A neutral Ag antisite on the Li site in AgLiO₄Sr₂ (space group P4/mmm) (32-atom supercell, referenced to the pure elements) was studied in DFT (PBEsol), where its defect formation energy equals 3.19 eV.
Within DFT (PBEsol), NiAu8 (space group I4/mmm) is found to have a lowest zone-center optical phonon frequency (negative if imaginary) of 62.70 1/cm.
Within DFT (PBEsol), Si replacing B in B₂O₆Sr₃ (space group R-3c) (1 out of 8) is found to have a computed largest Eg near the Fermi energy of 2.408 eV and a computed HOMO-LUMO gap of 0.871 eV.
The (110) surface of V5Cr3 (space group P4/mmm) (4.1 Å film) was studied in DFT (r2SCAN), where its average nearest-neighbor distance equals 2.298 angstrom, its slab thickness d between the centres of the outermost atoms equals 1.893 angstrom and its shortest interatomic contact equals 2.291 angstrom.